DFT results

Task: estimate the r²SCAN result for Pt2CoAl (P4/mmm, no. 123).
Answer: net magnetic moment μ 0.00 Bohr magnetons per atom

Q: What does G0W0 from r2SCAN, before the exciton give for Sc2GeSe4 (Fd-3m)?
A: The calculated E_g (G0W0, no excitonic correction) is 1.38 eV.

Measurements on Cu2CoGeS4 (I-42m) find a density of 4.348 g/cm³ (tetragonal, X-ray density).
Task: estimate the HSEsol result for Cu2CoGeS4 (I-42m, no. 121).
Answer: calculated minimum direct energy gap 1.98 eV, calculated band gap including spin-orbit coupling 1.96 eV, theoretical density 4.46 g/cm^3 and signed distance to the hull of all other phases (positive above) -22 meV per atom

Task: estimate the r²SCAN result for NdTi5Sb (R3m, no. 160).
Answer: cell volume per atom 21.8 A^3/atom

Q: What does r2SCAN+rVV10 give for RuSF2 (P2_1, no. 4)?
A: The cell volume per atom is 14.1 A^3/atom.

Q: What does r2SCAN+U give for Fe3GaO6 (Pna2_1, no. 33)?
A: The net magnetization μ₀M with unconstrained spin directions is 0.17 T and the stabilisation of the most favourable collinear or non-collinear magnetic structure with respect to FM is 210 meV per magnetic atom.

Task: estimate the r2SCAN+U result for TaMoO4 (I4_1md, no. 109).
Answer: rigidity modulus 86 GPa and elastic modulus 230 GPa

Task: estimate the r²SCAN result for LiLa3HfTiO9 (P2_1/c, no. 14).
Answer: heat of formation -3.58 eV/atom

Task: estimate the r2SCAN+rVV10 result for Co2FeRuS5 (I-4).
Answer: theoretical density 5.10 g/cm^3, signed distance to the hull of all other phases (positive above) 109 meV per atom, cohesion energy 4.59 eV/atom and density of states at the Fermi level 0.26 per eV per atom

Q: What does r²SCAN give for Ti3VN4 (P63/mmc)?
A: The heat of formation is -1.73 eV/atom.

Q: What does r²SCAN give for La3O4 (P-31m, no. 162)?
A: The cell volume per atom is 18.1 A^3/atom.

Task: estimate the r²SCAN result for W4Fe4Si3As (P-43m, no. 215).
Answer: net magnetic moment μ 0.00 Bohr magnetons per atom

Task: estimate the r²SCAN result for BaIn2Se4 (Cccm).
Answer: heat of formation -1.26 eV/atom

Task: estimate the HSE06 result for CrTiO4 (Cc, no. 9).
Answer: calculated minimum direct energy gap 1.82 eV, theoretical density 4.68 g/cm^3 and signed distance to the hull of all other phases (positive above) 97 meV per atom

Task: estimate the r²SCAN result for Y2CoTi2N5 (P-1).
Answer: highest magnetic moment on any atom 1.71 Bohr magnetons and energy advantage of parallel spin alignment over the best alternative arrangement -9 meV per magnetic atom

Task: estimate the r²SCAN result for Nb2Fe (I4_1/amd, no. 141).
Answer: heat of formation 0.16 eV/atom